Formula & Space group & System & Theory & Ionization energy [eV] \\
\hline
LaAsO3 & P21/m & (001) surface, 12.1 Å film & BLYP & 4.65 \\
LaNbO4(001) & No. 88 & d_slab = 8.8 Å & DFT (r2SCAN) & 7.14 \\